Relaxed structures from a DFT study of a free-standing 0.92 nm thick (010) film of Ni2Si (Pnma); 5 atomic layers

They can include metastable forms, forms that only their symmetry keeps from distorting, and reference structures, such as a clean host or a free molecule. Many lattices were held, and may come from another functional.

A film (20 Ni and 10 Si atoms), relaxed in PBEsol:
30
Lattice="4.9354 0 0 0 7.0085 0 0 0 22.4" pbc="T T F"
Si 1.51 4.029 7.454
Ni 4.08 4.148 7.54
Ni 1.612 6.365 7.54
Si 3.978 6.483 7.454
Ni 4.766 1.617 7.595
Ni 2.298 1.887 7.595
Si 1.019 0.749 9.297
Si 3.487 2.755 9.297
Ni 3.298 0.428 9.407
Ni 0.831 3.076 9.407
Ni 2.628 4.986 9.38
Ni 0.161 5.527 9.38
Ni 4.743 1.456 11.2
Ni 2.275 2.048 11.2
Ni 4.046 3.909 11.2
Si 1.406 4.32 11.2
Si 3.873 6.193 11.2
Ni 1.578 6.603 11.2
Ni 3.298 0.428 12.993
Ni 0.831 3.076 12.993
Ni 2.628 4.986 13.02
Ni 0.161 5.527 13.02
Si 1.019 0.749 13.103
Si 3.487 2.755 13.103
Ni 4.766 1.617 14.805
Ni 2.298 1.887 14.805
Si 1.51 4.029 14.946
Ni 4.08 4.148 14.86
Ni 1.612 6.365 14.86
Si 3.978 6.483 14.946

A film (20 Ni and 10 Si atoms), relaxed in r2SCAN:
30
Lattice="4.9354 0 0 0 7.0085 0 0 0 22.4" pbc="T T F"
Si 1.518 4.005 7.444
Si 3.986 6.508 7.444
Ni 4.092 4.178 7.532
Ni 1.624 6.335 7.532
Ni 4.773 1.63 7.584
Ni 2.305 1.874 7.584
Si 1.016 0.746 9.285
Si 3.484 2.758 9.285
Ni 3.294 0.43 9.404
Ni 0.826 3.075 9.404
Ni 2.623 4.976 9.385
Ni 0.155 5.537 9.385
Ni 4.738 1.448 11.2
Ni 2.27 2.057 11.2
Ni 4.041 3.903 11.2
Si 1.39 4.324 11.2
Si 3.857 6.189 11.2
Ni 1.573 6.61 11.2
Ni 3.294 0.43 12.996
Ni 0.826 3.075 12.996
Ni 2.623 4.976 13.015
Ni 0.155 5.537 13.015
Si 1.016 0.746 13.115
Si 3.484 2.758 13.115
Ni 4.773 1.63 14.816
Ni 2.305 1.874 14.816
Ni 4.092 4.178 14.868
Ni 1.624 6.335 14.868
Si 1.518 4.005 14.956
Si 3.986 6.508 14.956
